According to HSE06-D3(BJ)//r2SCAN+rVV10, the etch step (*Si)(*SiH)2Si(OH) + H2O(g) + H2O(g) → (*Si)(*SiH)Si(OH)2 + *SiH2 + H2O(g) (H2O breaking the Si-Si chain bond, with a second H2O as the proton's relay) on hydrogen-terminated silicon (110) with one Si-H bond per top-layer atom (1.25 nm² surface cell) (remark: its k-points omit Γ, so the gap may be too wide) has an E_LUMO of the reacted slab (E_vac = 0, any gas product removed) of -2.96 eV.
According to HSE06-D3(BJ)//r2SCAN+rVV10, the etch step (*O)SiF3 + CHF3(g) → *OCHF2 + SiF4(g) (CHF3 breaking the last Si-O back bond; once the site has reacted with 2 HF) on single-silanol-terminated (101) surface of α-cristobalite SiO₂ with a hydroxyl density of 4.9 nm⁻² (1.63 nm² surface cell) has an E_LUMO of the reacted slab (E_vac = 0, any gas product removed) of -1.36 eV.